First-principles data

When C on Si's site next to S on C's site in 4H-SiC [P63mc] (4H polytype, charge +1, spin 1/2, on the hexagonal site of C and the quasi-cubic site of Si, about Cs symmetry, nucleus: Si with 4 C at 1.87 to 1.90 Å, 2.63 Å from the atom with the most spin) is calculated with HSE06 (remark: the isotropic part lacks core polarization), the isotropic part of the ²⁹Si hyperfine tensor is -35.6 MHz and the ²⁹Si anisotropic HFCC A_aniso (A∥ = A_iso + 2A_aniso) is -2.15 MHz.
When the reaction Ti(NH3)CpCl* → Ti(NH3)(Cp)* + Cl* on N/Ti-terminated TiN(100) is calculated with r2SCAN+rVV10//rev-vdW-DF2 (remark: this method puts whole depositions too far uphill), the reaction energy with each species adsorbed separately is 0.88 eV.
We ran r2SCAN+rVV10 on the reaction O-H* + ZrI4 → O-ZrI3* + HI (first ligand exchange) on hydroxylated monoclinic HfO2(-111), with 2.3 terminal OH and 2.3 bridging OH per nm² (1.31 nm² cell) (remark: includes a rearrangement of the surface; other bonds change too; that state lies past the path's highest saddle) and found that its ZPE(adsorbed pre-reaction complex) − ZPE(separated reactants) is 0.02 eV.
When the etch step (*Ge)(*Si)(*SiH)SiF + HF(g) + H2O(g) → (*Ge)(*Si)SiF2 + *SiH2 + H2O(g) (HF breaking the Si-Si dimer bond, with H2O as the proton's relay; Ge in place of one of the site's Si neighbours) on (2×1) Si(100) with H on every dimer atom, one each (1.18 nm² supercell) is calculated with RPBE//r2SCAN+rVV10 (remark: not checked against measurements), the E_coads of both molecules before reaction (negative if bound) is -0.06 eV.
We ran r2SCAN+rVV10 on rescaled r2SCAN geometries on a F interstitial defect in hexagonal zirconium (Zr) [P6₃/mmc, #194] (most favorable position, F 6-fold coordinated by Zr, with respect to F in gaseous F₂) (remark: not checked against measurements) and found that its E_sol (no ZPE) is -4.34 eV and its zero-point-corrected dissolution energy (zero-point term from r²SCAN) is -4.32 eV.
We ran optB86b-vdW on r2SCAN geometries on Sn diffusing by the vacancy mechanism in cubic rhodium aluminide (RhAl) [Pm3̄m, #221] (initial configuration Sn on Rh site plus V(Rh), ground-state pair has Sn shifted to the Al site) (remark: not checked against measurements; an upper bound; activation energies built on it missed their lab check) and found that its Em (3D) is 3.32 eV and its highest saddle-point energy for solute jumps, relative to the most stable solute–vacancy pair is 0.98 eV.
When solid Cr(C6H5Cl)(CO)3 (C6H5Cl has SMILES Clc1ccccc1) (molecular crystal structure, sp. gr. P212121, primitive cell containing 4 f.u.) is calculated with rev-vdW-DF2, the density is 1.809 g/cm^3, the shortest of the three unit-cell edge lengths is 7.109 Å, the median of the three unit-cell edge lengths is 10.679 Å, the largest lattice constant is 12.023 Å and the lowest zone-center optical phonon frequency is 33 cm^-1.
We ran rev-vdW-DF2 on the band of the bend of OH bonded to Hf and Zr (mixed with the Zr-O stretch of OH bonded to Hf and Zr; torsion of OH bonded to Si; the 2nd highest in wavenumber of 3 such; one mode per cell) at the reacting site after the step Zr-O-H* + HfCl4 → Zr-O-HfCl3* + HCl (earlier: ZrCl4 binds at O-H and loses Cl as HCl, then H2O replaces the grafted group's Cl with OH, releasing HCl (three times)) on α-cristobalite SiO₂(101) surface with 4.9 single silanol groups per nm² (1.6 nm² surface cell) (remark: such values missed their lab check in r2SCAN+rVV10; the product may have lower forms; less sure, as it couples to atoms that were held) and found that its harmonic wavenumber is 516 cm^-1.